Simulation summary

According to transition-state theory on HSE06-D3(BJ)//r2SCAN+rVV10, MoO2Cl2 adsorbed on a full inhibitor layer of butylamine (bound by BuNH2 → C4H11N*; 1.7 per nm²) on amorphous Si3N4 surface with 4.3 NH2 nm⁻² and 4.3 NH nm⁻² (1.16 nm² cell, gas at 10 Pa) (remark: not checked against measurements; one patch of a glass that a learned potential made; the slab has a lower form; with estimated vibrations) has a log10 of the fractional coverage of physisorbed or chemisorbed intact molecules in equilibrium with the gas at 400 °C, not counting reactions of 0.0.
At the transition-state theory on optB88-vdW//r2SCAN+rVV10 level, (diisopropylamino)silane adsorbed on a full inhibitor layer of aniline (bound by aniline → C6H6N* + ½ H2; 5.4 per nm²) on bare Cu(111) (1.48 nm² cell, gas at 10 Pa) (remark: not checked against measurements; with estimated vibrations) shows a log10 of the fractional coverage of physisorbed or chemisorbed intact molecules in equilibrium with the gas at 250 °C, not counting reactions of -8.8.
At the transition-state theory on rev-vdW-DF2//r2SCAN+rVV10 level, MoO2Cl2 adsorbed on a full inhibitor layer of (dimethylamino)trimethylsilane (bound by SiMe3(NMe2) + H* → SiC3H9* + C2H7N; 2.5 per nm²) on amorphous HfO2 with 6.7 OH per nm² (1.19 nm² cell, gas at 10 Pa) (remark: not checked against measurements; one patch of a glass that a learned potential made; with estimated vibrations) shows a log10 of the fractional coverage of physisorbed or chemisorbed intact molecules in equilibrium with the gas at 400 °C, not counting reactions of -7.8.
According to transition-state theory on optB88-vdW//r2SCAN+rVV10, trimethylaluminium adsorbed on a full inhibitor layer of aniline (bound by aniline → C6H6N* + ½ H2; 1.9 per nm²) on clean Ru(0001) surface (1.57 nm² cell, gas at 10 Pa) (remark: not checked against measurements; with estimated vibrations) has a log10 of the fractional coverage of physisorbed or chemisorbed intact molecules in equilibrium with the gas at 250 °C, not counting reactions of -0.2.
At the transition-state theory on r2SCAN+rVV10 level, bis(cyclopentadienyl)cobalt adsorbed on a full inhibitor layer of (dimethylamino)trimethylsilane (bound by SiMe3(NMe2) + H* → SiC3H9* + C2H7N; 2.8 per nm²), less one molecule per cell, on amorphous SiO2 surface bearing 4.1 OH groups per nm² (1.45 nm² cell, gas at 10 Pa) (remark: not checked against measurements; one patch of a glass that a learned potential made; the slab has a lower form; with estimated vibrations) shows a log10 of the fractional coverage of physisorbed or chemisorbed intact molecules in equilibrium with the gas at 250 °C, not counting reactions of -6.1.
At the transition-state theory on rev-vdW-DF2//r2SCAN+rVV10 level, tetrakis(dimethylamido)hafnium adsorbed on a full inhibitor layer of 3-hexyne (bound by hexyne → C6H9* + ½ H2; 3.0 per nm²) on clean Pt(111) surface (1.67 nm² cell, gas at 10 Pa) (remark: not checked against measurements; with estimated vibrations) shows a log10 of the fractional coverage of physisorbed or chemisorbed intact molecules in equilibrium with the gas at 250 °C, not counting reactions of -9.8.
According to transition-state theory on r2SCAN+rVV10, (1-ethyl-1,4-cyclohexadiene)(ethylbenzene)ruthenium adsorbed on a full inhibitor layer of butanethiol (bound by BuSH → C4H9S* + ½ H2; 5.6 per nm²), less one molecule per cell, on pristine TiN(100) (1.78 nm² cell, gas at 10 Pa) (remark: not checked against measurements; the reference layer relaxed to a lower form; with estimated vibrations) has a log10 of the fractional coverage of physisorbed or chemisorbed intact molecules in equilibrium with the gas at 250 °C, not counting reactions of -10.0.
At the transition-state theory on rev-vdW-DF2//r2SCAN+rVV10 level, Mo(C6H6)2 adsorbed on a full inhibitor layer of acetylacetone (enol) (bound by Hacac + OH* → C5H7O2* + H2O; 3.6 per nm²) on amorphous Al2O3 surface bearing 7.2 OH groups per nm² (1.11 nm² cell, gas at 10 Pa) (remark: not checked against measurements; a structure isn't fully relaxed; one patch of a glass that a learned potential made; the slab has a lower form; with estimated vibrations) shows a log10 of the fractional coverage of physisorbed or chemisorbed intact molecules in equilibrium with the gas at 250 °C, not counting reactions of -7.7.
At the transition-state theory on HSE06-D3(BJ)//r2SCAN+rVV10 level, HfCl4 adsorbed on a full inhibitor layer of aniline (bound by aniline + OH* → C6H6N* + H2O; 4.2 per nm²), less one molecule per cell, on Cu2O(100) with 5.6 bridging OH/nm² (model of native copper oxide) (1.43 nm² cell, gas at 10 Pa) (remark: not checked against measurements; with estimated vibrations) shows a log10 of the fractional coverage of physisorbed or chemisorbed intact molecules in equilibrium with the gas at 250 °C, not counting reactions of -0.1.
According to transition-state theory on optB88-vdW//r2SCAN+rVV10, MoO2Cl2 adsorbed on a full inhibitor layer of (dimethylamino)trimethylsilane (bound by SiMe3(NMe2) → SiC5H14N* + ½ H2; 2.0 per nm²) on bare Co(0001) (1.47 nm² cell, gas at 10 Pa) (remark: not checked against measurements; with estimated vibrations) has a log10 of the fractional coverage of physisorbed or chemisorbed intact molecules in equilibrium with the gas at 400 °C, not counting reactions of 0.0.
At the transition-state theory on optB88-vdW//r2SCAN+rVV10 level, H2 adsorbed on a full inhibitor layer of bis(dimethylamino)dimethylsilane (bound by SiMe2(NMe2)2 + H* → SiC4H12N* + C2H7N; 2.3 per nm²) on hydroxylated monoclinic ZrO2(-111), with 4.5 bridging OH per nm² (1.33 nm² cell, gas at 10 Pa) (remark: r2SCAN+rVV10 missed its lab check on layers' densities and losses) shows a log10 of the fractional coverage of physisorbed or chemisorbed intact molecules in equilibrium with the gas at 250 °C, not counting reactions of -9.1.
At the transition-state theory on rev-vdW-DF2//r2SCAN+rVV10 level, bis(ethylbenzene)molybdenum adsorbed on a full inhibitor layer of (dimethylamino)trimethylsilane (bound by SiMe3(NMe2) → SiC5H14N* + ½ H2; 2.0 per nm²), less one molecule per cell, on clean W(110) surface (1.48 nm² cell, gas at 10 Pa) (remark: not checked against measurements; a structure isn't fully relaxed; with estimated vibrations) shows a log10 of the fractional coverage of physisorbed or chemisorbed intact molecules in equilibrium with the gas at 250 °C, not counting reactions of 0.0.